{"formula": "D011 nickel trialuminide", "xc": "r2SCAN", "ρ_calc [g/cm3]": 4.05, "decomposition energy (negative if stable) [meV/atom]": -12, "E_coh [eV atom⁻¹]": 4.27, "electronic density of states at the Fermi level N(E_F) [per eV per atom]": 0.26, "observed": "density = 3.957 g/cm³ (X-ray)"}
{"formula": "CeRu₂Si₂", "sg": "I4/mmm", "xc": "PBEsol", "ρ_calc [g/cm3]": 7.99, "electronic density of states at the Fermi level N(E_F) [per eV per atom]": 1.01}
{"formula": "V₃N₂", "sg": "R-3c", "xc": "r2SCAN", "ρ_calc [g/cm3]": 6.18, "decomposition energy (negative if stable) [meV/atom]": 47, "E_coh [eV atom⁻¹]": 5.87, "electronic density of states at the Fermi level N(E_F) [per eV per atom]": 0.70}
{"formula": "zinc-blende aluminium nitride", "xc": "r2SCAN", "ρ_calc [g/cm3]": 3.27, "E_coh [eV atom⁻¹]": 5.81, "observed": "AlN (P63mc): cohesive energy = 266.96 kcal/mol (enthalpy of atomisation at 298.15 K); AlN (hexagonal, P63mc): density = 3.26 g/cm³ (theoretical)"}
{"formula": "Mn3Co4Ga", "sg": "P4/mmm", "xc": "r2SCAN", "ρ_calc [g/cm3]": 8.54, "decomposition energy (negative if stable) [meV/atom]": 45, "E_coh [eV atom⁻¹]": 4.09, "electronic density of states at the Fermi level N(E_F) [per eV per atom]": 0.67}
{"formula": "YBiO4", "sg": "P2/c", "xc": "r2SCAN", "ρ_calc [g/cm3]": 7.62, "decomposition energy (negative if stable) [meV/atom]": -8, "E_coh [eV atom⁻¹]": 5.17}
{"formula": "Ti₃Ni₂In", "sg": "P4/mmm", "xc": "r2SCAN", "ρ_calc [g/cm3]": 6.75, "decomposition energy (negative if stable) [meV/atom]": 52, "E_coh [eV atom⁻¹]": 4.62, "electronic density of states at the Fermi level N(E_F) [per eV per atom]": 0.94}
{"formula": "La2SiP", "sg": "Cmcm", "xc": "r2SCAN", "ρ_calc [g/cm3]": 5.11, "decomposition energy (negative if stable) [meV/atom]": 11, "E_coh [eV atom⁻¹]": 5.28, "electronic density of states at the Fermi level N(E_F) [per eV per atom]": 0.44}
{"formula": "Ca₂CeO₄", "sg": "Pbam", "xc": "r2SCAN", "ρ_calc [g/cm3]": 4.66, "decomposition energy (negative if stable) [meV/atom]": 39, "E_coh [eV atom⁻¹]": 6.18}
{"formula": "Ra₂CuO₂Cl", "sg": "R-3m", "xc": "r2SCAN+U+rVV10", "ρ_calc [g/cm3]": 6.04, "decomposition energy (negative if stable) [meV/atom]": -25}
{"formula": "AgMg₂AlTe₄", "sg": "I-4", "xc": "r2SCAN+rVV10", "ρ_calc [g/cm3]": 4.53, "decomposition energy (negative if stable) [meV/atom]": 13, "E_coh [eV atom⁻¹]": 3.27}
{"formula": "H-phase Ti₂AlN", "xc": "r2SCAN", "ρ_calc [g/cm3]": 4.34, "decomposition energy (negative if stable) [meV/atom]": -41, "E_coh [eV atom⁻¹]": 5.73, "electronic density of states at the Fermi level N(E_F) [per eV per atom]": 0.46, "observed": "density = 4.31 g/cm³ (hexagonal H phase, 298 K, calculated from lattice parameters)"}